Within PBEsol ΔSCF on r2SCAN+rVV10 geometries, a surface Ir atom (bonded to 9 Ir, and to Cl of the adsorbate; 1.2 Å below the adsorbate-free surface's top heavy atom) beside intact adsorbed MoOCl4 on O-covered Ir(111) (0.25 ML, fcc sites, 2×2) (surface concentration Γ = 0.98 nm⁻²) (remark: its lab check passed, but had no case like this; at best metastable, as a reacted form is lower) is found to have a core-level Ir 4f7/2 binding energy (from the Fermi level, calibrated to one measured line) of 60.45 eV and a core-level Ir 4f7/2 binding-energy shift (relative to the substrate's own line) of -0.36 eV.